Simulation summary

Crystal  Symmetry  System  Functional  Result
VOF  Pnma  (001) surface, 10.3 Å film  HSE06  mean distance to the nearest neighbour 1.946 Å; distance between the film's outermost nuclei 9.198 Å; shortest distance between two atoms 1.650 Å
(100) LaCu2P2 surface  P4/nmm  d_slab = 8.4 Å  r2SCAN  mean distance to the nearest neighbour 2.482 Å; distance between the film's outermost nuclei 6.865 Å; shortest distance between two atoms 2.337 Å
(100) Zr2CSi surface  Pmn2_1  d_slab = 8.0 Å  PBEsol  mean distance to the nearest neighbour 2.180 Å; distance between the film's outermost nuclei 6.387 Å; shortest distance between two atoms 1.943 Å
(111) Zr2Ir6B surface  Fm-3m  d_slab = 9.3 Å  r2SCAN  mean distance to the nearest neighbour 2.237 Å; distance between the film's outermost nuclei 6.965 Å; shortest distance between two atoms 2.055 Å
(10-10) Zn2Al7 surface  P-31m  d_slab = 4.2 Å  r2SCAN  mean distance to the nearest neighbour 2.779 Å; distance between the film's outermost nuclei 2.853 Å; shortest distance between two atoms 2.702 Å
(110) RhPt4 surface  I4/m  d_slab = 13.1 Å  r2SCAN  mean distance to the nearest neighbour 2.690 Å; distance between the film's outermost nuclei 11.88 Å; shortest distance between two atoms 2.628 Å
(010) Ba2GeNAs surface  P2_1/m  d_slab = 10.4 Å  HSE06  mean distance to the nearest neighbour 2.354 Å; distance between the film's outermost nuclei 9.042 Å; shortest distance between two atoms 1.738 Å
(10-10) U4ReOsAl6 surface  P-3m1  d_slab = 9.0 Å  PBEsol  mean distance to the nearest neighbour 2.569 Å; distance between the film's outermost nuclei 7.507 Å; shortest distance between two atoms 2.503 Å
ZrTiMoPd  F-43m  (110) surface, 9.1 Å film  r2SCAN  mean distance to the nearest neighbour 2.674 Å; distance between the film's outermost nuclei 6.944 Å; shortest distance between two atoms 2.626 Å
(10-10) V2ZnN surface  P6_3/mmc  d_slab = 7.4 Å  r2SCAN  mean distance to the nearest neighbour 2.094 Å; distance between the film's outermost nuclei 6.600 Å; shortest distance between two atoms 1.930 Å
Li2TlCl3  -  film, in (010) orientation,, film thickness ~8 Å, plane indexed on the ordered lattice, In replacing the outermost Tl atoms  PBEsol  mean distance to the nearest neighbour 2.516 Å; height between the outermost atoms 5.251 Å; distance from a replaced site to the nearest atom of the rest of the film 3.154 Å
(100) ScSeS surface  P2_1  d_slab = 11.0 Å  r2SCAN  mean distance to the nearest neighbour 2.462 Å; distance between the film's outermost nuclei 10.05 Å; shortest distance between two atoms 2.379 Å